{"formula": "aluminium nitride (AlN)", "case": "(Zn_Al + Si_Al) complex, charge +1, spin 1/2, about C1 symmetry, nucleus: N with 3 Al at 1.84 to 1.89 Å and 1 Zn at 1.95 Å, 3.28 Å from the atom with the most spin", "xc": "PBEsol on HSE06 geometries", "¹⁴N isotropic hyperfine coupling constant [MHz]": 1.46, "nitrogen-14 anisotropic hyperfine parameter (A∥ − a)/2 [MHz]": 3.31, "¹⁴N quadrupole coupling constant e²qQ/h [MHz]": 0.94, "Voronoi spin population of the atom [electrons]": 0.065}
{"formula": "h-boron nitride", "case": "(H_i + Si_B) complex, at the measured lattice, charge +1, spin 1/2, about Cs symmetry, nucleus: N with 3 B at 1.44 to 1.45 Å, 3.63 Å from the atom with the most spin, mean of 2 alike", "xc": "PBEsol on HSE06 geometries", "remark": "this charge is never the stable one", "¹⁴N isotropic hyperfine coupling constant [MHz]": 2.30, "nitrogen-14 anisotropic hyperfine parameter (A∥ − a)/2 [MHz]": 0.47, "¹⁴N quadrupole coupling constant e²qQ/h [MHz]": 0.21, "Voronoi spin population of the atom [electrons]": 0.011}